| Compound | Space group | System | Theory | Remark | Result |
|---|---|---|---|---|---|
| monoclinic Hf$_2$ZrS$_4$Te$_2$ | C2/m, #12 | two-dimensional (2D) nanosheet, 1 monolayer | r2SCAN+D3(BJ) | - | electron affinity 4.93 eV |
| monoclinic SnGeIn$_4$Te$_8$ | P2/m, #10 | - | LDA | doubtful: it includes the strain energy of another functional's geometry | energy of mixing from GeIn2Te4 and SnIn2Te4 in the R-3m structure -0.206 meV/atom |
| LuO2 | C2/m | As substituting for O (next to 1 O), 1 in 16 | r2SCAN+rVV10 | - | net spin moment of the cell 1 μB; largest spin moment on one atom 0.148 μB |
| Fe$_5$O$_8$ | - | thin film exposing the (110) face, thickness ≈ 10 Å, Se substituted for the outermost O | HSE06 | - | net magnetic moment 1.23 μB/atom |
| trigonal HfTaCN | P3m1, #156 | $\mathrm{B_{C}}$ center, 1 in every 9 substituted | mTASK | - | density of states within about 0.4 eV of the Fermi level 0.144 states/eV per atom |
| monoclinic Ge$_5$Te$_6$(110) surface | C2/m, #12 | 5.8 Å thick film | PBEsol | - | surface energy 0.25 J/m2 |
| orthorhombic PtSi | Pnma, #62 | - | PET-OMat-S (machine-learned potential) | - | bulk modulus 177 GPa |
| orthorhombic Sc$_3$Ir$_2$Co(010) surface | Cmmm, #65 | 20.1 Å thick film | HSE06 | - | work function 3.88 eV |